PET-MAD-S 1.6 (machine-learned potential) run on CsRbCaCl4 (space group I4mm) finished: volume per atom = 34.6 A^3/atom
AM05 run on GaNi₂Zr, film, in (110) orientation,, about 8 Å thick finished: DOS near EF (about ±0.2 eV) = 0.598 states/eV per atom